{"formula": "NbLiCu4", "sg": "F-43m", "xc": "PBEsol", "resistivity at 300 K [μΩ cm]": 50.4}
{"formula": "La₂C₂N₄IBr", "sg": "Pm, No. 6", "xc": "HSE06", "remark": "doubtful: it includes the strain energy of another functional's geometry", "energy of mixing from LaCN2Br and LaCN2I in the P21/m structure [meV/atom]": 5.759}
{"formula": "La₃MoO₆", "sg": "R3̄, No. 148", "xc": "CHGNet 0.3.0 (machine-learned potential)", "remark": "not the ground state; doubtful: it relaxed to a cell whose proportions differ from the given one's by over 8%", "elastic constant C44 [GPa]": 32.61, "highest zone-centre vibration of the computed cell [cm⁻¹]": 486.6, "Poisson's ratio (Hill average)": 0.357, "longitudinal speed of sound in a polycrystal [km/s]": 5.039, "transverse speed of sound in a polycrystal [km/s]": 2.378, "elastic Debye temperature [K]": 315.1}
{"formula": "ZrSe₂Br₂", "sg": "C2/m, No. 12", "xc": "MS-PBEl", "remark": "doubtful", "electron effective mass [m_e]": 1.09}
{"formula": "Rb₂BaSrSb₂", "sg": "P4̄m2, No. 115", "xc": "PBEsol", "bulk modulus [GPa]": 20}
{"formula": "CuNi4AlP", "sg": "P4/mmm", "xc": "SevenNet-0 (machine-learned potential)", "formation energy [eV/atom]": -0.47}
{"formula": "MgCd₃SeTe₃", "sg": "P3m1, No. 156", "case": "uniaxially strained by +1.5% along [112̄0]", "xc": "PBEsol", "remark": "without LO-TO splitting", "highest zone-center phonon [cm-1]": 260}
{"formula": "YNiAuZn", "sg": "R3m, No. 160", "case": "+2.25% biaxial (0001) strain at constant perpendicular cell length", "xc": "HSE06", "remark": "without LO-TO splitting", "highest zone-center phonon [cm-1]": 176}
{"formula": "MgZnSeS", "sg": "P1", "case": "+2.4% biaxial strain in the (001) plane", "xc": "HSE06", "theoretical band gap [eV]": 2.85}
{"formula": "Rb₄Li₂BiSb", "sg": "Amm2, No. 38", "xc": "HSEsol", "volume [Å³/atom]": 39.1}
{"formula": "LaPdSi", "sg": "P6̄m2, No. 187", "xc": "r2SCAN-L", "density of states within about 0.2 eV of the Fermi level [states/eV per atom]": 0.772, "mean Fermi velocity [10⁵ m/s]": 3.672}
{"formula": "CaMn2As2", "sg": "P-3m1", "case": "+3% biaxial strain in the (0001) plane, other dimensions held", "xc": "HSE06", "remark": "not the ground state; doubtful", "theoretical band gap [eV]": 0.39}
{"formula": "BaCa₂P₂", "sg": "P3̄m1, No. 164", "case": "uniaxial ε_[112̄0] = +3%, ε⊥ = 0", "xc": "rev-vdW-DF2", "energy relative to the unstrained cell [meV/atom]": 6.123, "uniaxial stress, positive in tension [GPa]": 2.073}
{"formula": "Mg3Cd2HgSe6", "sg": "P3m1", "xc": "r²SCAN", "remark": "doubtful", "lattice thermal conductivity along the c axis at 300 K [W/(m K)]": 1.183}
{"formula": "Mg2SeTe", "sg": "P4/mmm", "xc": "r2SCANh", "theoretical smallest direct gap [eV]": 1.992}
{"formula": "hcp Ag", "sg": "P63/mmc", "case": "-2% biaxial strain in the (11-20) plane", "xc": "EAM (force field)", "lowest optical phonon at the zone centre (negative if imaginary) [cm⁻¹]": 79.94}
{"formula": "SbSeCl", "sg": "Cmc2₁, No. 36", "xc": "rVV10", "volume [Å³/atom]": 28.7}
{"formula": "BaAu2SnTe2Se2", "sg": "C2", "xc": "r²SCAN", "remark": "without LO-TO splitting", "highest zone-center phonon [cm-1]": 217}
{"formula": "CuNb₂S₅O", "sg": "P1, No. 1", "case": "uniaxially strained by +3% along [010]", "xc": "PET-OMAD-S (machine-learned potential)", "remark": "without LO-TO splitting", "highest zone-center phonon [cm-1]": 639}
{"formula": "Na₂CdI₄", "sg": "I4̄2m, No. 121", "xc": "HSE06", "theoretical smallest direct gap [eV]": 4.234}
{"formula": "SrPd₂In", "sg": "P6₃/mmc, No. 194", "xc": "HSEsol", "theoretical band gap [eV]": 0.00}
{"formula": "RbNaLi₂Te₂", "sg": "P4mm, No. 99", "xc": "r²SCAN", "remark": "doubtful", "hole mass (harmonic mean over directions) [m_e]": 0.824}
{"formula": "NbIrPb", "sg": "F4̄3m, No. 216", "xc": "evGW0@PBEsol", "theoretical smallest direct gap [eV]": 1.945}
{"formula": "Y₃Ag₂In", "sg": "P4/mmm, No. 123", "xc": "PET-OMAD-S (machine-learned potential)", "formation energy [eV/atom]": -0.42}